Formula	Functional	Strain ε at the optimal simple lattice match with InP(001) [%]
arsenopyrite-type FeAsTe	r²SCAN	3.8